{"compound": "tetragonal PdAu₃", "space_group": "I4/mmm", "system": "neutral V(Au) defect (site 1 of 2), 32-atom cell, Au-rich growth conditions", "method": "DFT-PBEsol", "defect formation energy [eV]": 1.2}
{"compound": "orthorhombic VNbO₄", "space_group": "Imm2", "system": "neutral Oᵢ defect, calculated in a cell of 24 atoms", "method": "DFT (r2SCAN)", "density of states within about 0.4 eV of the Fermi level [states/eV per atom]": 0.195, "spin polarisation near the Fermi level [%]": 97.86, "net spin moment of the cell [μB]": 6, "largest spin moment on one atom [μB]": 1.145}
{"compound": "monoclinic Si₃GeC₂O₄", "space_group": "C2", "method": "rSCAN", "remark": "doubtful: it includes the strain energy of another functional's geometry", "energy of formation [eV/atom]": -1.4}
{"compound": "Na2BaNBr", "space_group": "P4/mmm", "system": "Cd substituting for Na, 12.5% Cd", "method": "DFT-PBEsol", "lattice constant c [Å]": 5.552, "mean distance from the doped site to its 2 nearest neighbours [Å]": 2.079, "change in volume per atom [%]": 0.333}
{"compound": "monoclinic ordered In₀.₅Ga₀.₅As", "space_group": "Pm", "system": "neutral Gaᵢ defect, vs. pure elements, 32 atoms/cell", "method": "DFT-PBE", "remark": "doubtful: it includes the strain energy of another functional's geometry", "defect formation energy [eV]": 1.9}
{"compound": "tetragonal Co₂ZrSi₂(1 0 0) surface", "space_group": "I4/mmm", "system": "slab thickness = 5.6 Å", "method": "DFT-PBEsol", "density of states within about 0.2 eV of the Fermi level [states/eV per atom]": 1.015}
{"compound": "cubic LiCa₂Tl", "space_group": "Fm3̄m", "system": "Ge(Tl) defect, on 1 of 8 sublattice sites", "method": "PET-MAD-S 1.6 (machine-learned potential)", "substitution energy [eV]": -0.3}
{"compound": "RbSn3", "space_group": "P63/mmc", "method": "vdW-DF-cx", "remark": "doubtful", "density of states within about 0.2 eV of the Fermi level [states/eV per atom]": 0.479}
{"compound": "ReO3", "space_group": "P6322", "system": "under +1.5% of biaxial strain in the (0001) plane", "method": "DFT-PBEsol", "remark": "doubtful: the average over energy may be far from the value at the Fermi level itself, and can even change the other way", "density of states within about 0.4 eV of the Fermi level [states/eV per atom]": 0.261}
{"compound": "silicon(1 1 1) surface", "system": "6.3 Å film with H-terminated surfaces", "method": "DFT (r2SCAN)", "ionization energy [eV]": 5.1}
{"compound": "TlGaGe2Te2", "space_group": "R3m", "system": "sheet, 1 layer", "method": "DFT (LDA)", "cleavage energy [J/m2]": 0.2}
{"compound": "rhombohedral Al₂CTe(112̄0) surface", "space_group": "R3m", "system": "slab thickness = 3.6 Å", "method": "PET-OMAD-S (machine-learned potential)", "surface energy [J/m2]": 0.5}
{"compound": "Cs2SiSe3", "space_group": "C2/m", "method": "DFT-PBE", "calculated widest gap near the Fermi level [eV]": 2.184, "calculated gap between filled and empty levels [eV]": 2.184}
{"compound": "rutile-type vanadium(II) fluoride", "system": "C(F) defect, 1-in-16 doping, with +0.5% equibiaxial strain parallel to (001)", "method": "DFT-PBEsol", "net spin moment of the cell [μB]": 21, "largest spin moment on one atom [μB]": 2.545}
{"compound": "FeCoNi", "space_group": "I4mm", "system": "Zn substituting for Ni, 20% Zn", "method": "DFT-PBEsol", "density of states within about 0.4 eV of the Fermi level [states/eV per atom]": 1.127, "spin polarisation near the Fermi level [%]": -48.41, "net spin moment of the cell [μB]": 22.23, "largest spin moment on one atom [μB]": 2.437}
{"compound": "monoclinic YSc₄AlInN₇", "space_group": "Cm", "method": "PBE0", "calculated band gap [eV]": 2.4}